First-principles data

compound	system	theory	remark	result
InGaZnO4 in a low-density amorphous state at 5.24 g/cm³	In atom (with a share of the trapped electrons; neighbours O at 2.13, 2.14, 2.21 and 2.24 Å; nearest metal In at 2.81 Å; 1.72 Å from the defect) at an O vacancy (charge 0; the missing O was bonded to 2 In and 1 Ga; nearest metals In at 1.7 Å, In at 1.8 Å, Ga at 2.2 Å, Ga at 2.9 Å and In at 3.4 Å)	HSE06 on r2SCAN geometries	such values missed their lab check, which had only other elements; a learned potential made the glass	¹¹⁵In nuclear quadrupole coupling constant (C_Q) -188 MHz; electric field gradient asymmetry parameter 0.69
α-cristobalite SiO2(101) surface with a single-silanol density of 4.9 nm⁻²	reaction O-Hf(NEt2)3* → O-Hf(NEt2)(NEtCHMe)* + HNEt2 (hydrogen transfer between ligands; following O-H* + Hf(NEt2)4 → O-Hf(NEt2)3* + HNEt2; the grafted Hf is bonded to one O and one OH of the surface), 1.63 nm² cell	rev-vdW-DF2//r2SCAN+rVV10	not checked against measurements; other bonds change too	Eb,rev referenced to the adsorbed products 0.72 eV; max(Ej − Ei) over all states i and later states j of the reaction path, including the desorbed state 1.77 eV